First-principles data

In₄Al₄P₃As₅ (No. 8), neutral In_{Al} center (next to 4 As), 32-atom supercell, referenced to the pure elements by r2SCAN → E_f 0.68 eV
Ba2CuGeSi2 (Fmmm), neutral Ge-on-Si antisite, 24-atom cell, from the pure elements by HSE06 (remark: doubtful: it includes the strain energy of another functional's geometry) → E_f -0.19 eV
TaFe₂Sn (No. 225), neutral V_{Sn} center, 32-atom supercell, referenced to the pure elements by MS1 (remark: not the ground state; doubtful: it includes the strain energy of another functional's geometry) → E_f 3.14 eV
NiCu₂Si (No. 119), neutral Cu_{Ni} center, 32-atom supercell, referenced to the pure elements by r²SCAN-L (remark: doubtful: it includes the strain energy of another functional's geometry) → E_f 0.57 eV
CaLaPt₂Ni₆B₂ (No. 191), neutral V_{B} center, 36-atom supercell, referenced to the pure elements by r2SCAN → E_f 2.26 eV
Ti₂TaZn₆ (No. 191), neutral V_{Ti} center, 27-atom supercell, referenced to the pure elements by HSE06 (remark: doubtful: it includes the strain energy of another functional's geometry) → E_f 2.06 eV
Cr₂CoB₂ (No. 127), neutral V_{B} center, 40-atom supercell, referenced to the pure elements by r2SCAN → E_f 1.91 eV
Ba₃Ga₂ (No. 127), neutral V_{Ga} center, 40-atom supercell, Ba-rich conditions by PBEsol → E_f 0.06 eV
WRuCu2Al6 (Amm2), neutral Ru-on-Al antisite (site 3 of 6), 30-atom cell, from the pure elements by r2SCAN → E_f -0.70 eV
Y₃PdZn₂ (No. 123), neutral Nᵢ center, 24-atom supercell, referenced to the pure elements by MS-PBEl (remark: doubtful: it includes the strain energy of another functional's geometry) → E_f -1.43 eV
Rh₄Sn₃Sb (No. 6), neutral V_{Sb} center, 32-atom supercell, referenced to the pure elements by vdW-DF-C09 (remark: doubtful: it includes the strain energy of another functional's geometry) → E_f 4.00 eV
Cu2ZnSiSe2Te2 (Fmm2), neutral Se vacancy, 32-atom cell, from the pure elements by LDA (remark: doubtful: it includes the strain energy of another functional's geometry) → E_f 3.17 eV